the elementary step CHCCH* + * → CHC* + CH* on Ir(111) was studied in harmonic transition-state theory on r²SCAN+rVV10//rev-vdW-DF2 (remark: the same calculation in rev-vdW-DF2 missed its lab check on barriers), where its log10 of the forward rate constant in s⁻¹ (200 °C) equals 0.0, its log10 of the forward rate constant in s⁻¹ (300 °C) equals 2.3, its log10 of the forward rate constant in s⁻¹ (400 °C) equals 3.9 and its log10 of the backward rate constant in s⁻¹ (300 °C, per site at unit coverages) equals -0.3.

Within r2SCAN, interstitial C at the coincidence interface of Al-terminated θ-CuAl2(001) with O-terminated α-quartz SiO2(0001) (one solute per 1.08 nm² of interface, lattice-matched at 3:5 surface cells with a 15° twist, mismatch strain of 3.5% and -0.4% taken up by SiO<sub>2</sub>) (remark: this method missed its lab check; an idealized interface, with no sites tried inside the SiO2; the partner has distorted; the conductor would break within itself first; the fracture surfaces are metastable; the bare oxygen-rich face may have a lower form) is found to have a Rice-Wang change in the work of separation per solute atom (negative if embrittling) (solute on the CuAl2 fracture surface) of 0.89 eV and a change in the work of separation per area (solute on the CuAl2 fracture surface) of 0.13 J/m².

Within PBEsol (partly with r²SCAN force constants) + T-matrix and Boltzmann transport, V_As in zinc-blende InAs ([defect] = 1×10²⁰ cm⁻³, q = +3, ignoring scattering from mobile carriers) (remark: the same calculation in r2SCAN missed its lab check on dopants that give free carriers; the defect's scattering is probably a little low; the host's gap nearly or wholly closes in this functional; a lower structure may have been missed; this charge state may not be the stable one) is found to have a lattice thermal conductivity at 300 K (free paths limited by boundaries to 20 nm) of 2.02 W/(m K), a lattice thermal conductivity at 300 K (free paths limited by boundaries to 100 nm) of 3.16 W/(m K) and a lattice thermal conductivity at 300 K (free paths limited by boundaries to 1000 nm) of 4.69 W/(m K).

The reaction RuO4 → RuO3* + O* at a full inhibitor layer of N,N-dimethylaniline (bound by PhNMe2 → C8H10N* + ½ H2; 1.9 per nm²) on clean Ru(0001) surface (1.57 nm² supercell) was studied in rev-vdW-DF2//r²SCAN+rVV10 (remark: not checked against measurements; from a constrained structure, not a true saddle; other bonds change too; the inhibitors move aside, over an unknown barrier), where its transition-state energy (relative to the separated reactants) equals -2.04 eV and its shift of the transition-state energy by the inhibitor (inhibited less uninhibited surface, each at its best site) equals 2.49 eV.